| compound | space group | experiment | functional | bulk modulus [GPa] |
|---|---|---|---|---|
| CoFe₃V₂O₁₀ | P2₁/c | - | r2SCAN+U | 101 |
| Sr₇Tc₈O₂₄ | P4̄m2 | - | r2SCAN meta-GGA | 187 |
| W₄Cr | R3̄m | - | r2SCAN meta-GGA | 306 |
| Ni₂MnTiO₆ | R3 | - | r2SCAN+U | 211 |
| CuWO₄ (copper tungstate) | I4₁/a | CuWO4 (P-1): bulk modulus 139 GPa | r2SCAN+U | 162 |
| V₅Al₂C₃ | R3̄m | - | r2SCAN meta-GGA | 200 |
| Ni₄SbAs₃ | Cmcm | - | DFT (PBEsol) | 147 |
| Th₂COSe | P3m1 | - | r2SCAN meta-GGA | 112 |
| Ba₃Sc₂V₂P₂O₅ | I4/mmm | - | r2SCAN meta-GGA | 92 |
| NaFe4N4 | R-3m | - | r2SCAN meta-GGA | 121 |
| Mn2CoNi2 | C2/m | - | r2SCAN meta-GGA | 144 |
| TiMnH | R3 | - | r2SCAN meta-GGA | 81 |
| Li₂HgSiTe₄ | I4̄2m | - | r2SCAN+rVV10 | 31 |
| tephroite (manganese orthosilicate) | - | bulk modulus 128.8 GPa (olivine, single crystal, 298 K, adiabatic, Hill average of single-crystal constants, resonance) | r2SCAN+U | 129 |
| TlFeO₃ | R3m | - | r2SCAN meta-GGA | 169 |
| Fe2N | Pbcn | bulk modulus 162 GPa (ζ) | DFT (PBEsol) | 260 |
| perovskite samarium tantalum oxynitride | - | - | r2SCAN+rVV10 | 242 |
| Fe₂GeO₅ | I4₁/amd | - | r2SCAN+U | 176 |
| CaNb₄O₆ | P4/mmm | - | r2SCAN meta-GGA | 202 |
| Sn₃O₄ (tritin tetroxide) | P2₁/c | - | r2SCAN+rVV10 | 42 |
| Zr₅NbC₅ | C2/m | - | r2SCAN meta-GGA | 213 |
| Na₂NiSc₂O₅ | R3m | - | r2SCAN meta-GGA | 122 |
| Cd₁₇Br₃₂ | R3̄m | - | r2SCAN+rVV10 | 23 |
| ZnCr₄N₅ | I4/m | - | r2SCAN meta-GGA | 257 |
| Mn₃CoGe | P2₁3 | - | r2SCAN meta-GGA | 118 |
| L12 VPt₃ | - | - | DFT-LDA | 294 |
| U₄Co₃Ni | Pmm2 | - | r2SCAN meta-GGA | 152 |
| PbSnTe₂ | P4/mmm | - | r2SCAN+rVV10 | 46 |
| ScZnIn | F4̄3m | - | r2SCAN meta-GGA | 74 |
| Ti₃W₅Co₂ | P4/mmm | - | r2SCAN meta-GGA | 214 |
| MnFeIr | Imm2 | - | r2SCAN meta-GGA | 178 |
| Pb₃CdZn₂O₆(OH)₆ | P2₁/c | - | r2SCAN+rVV10 | 130 |